DFT results

Within r2SCAN, Pb2C (I-4m2, #119) is found to have a lowest zone-centre optic mode frequency (negative when imaginary) of 17.94 cm^-1.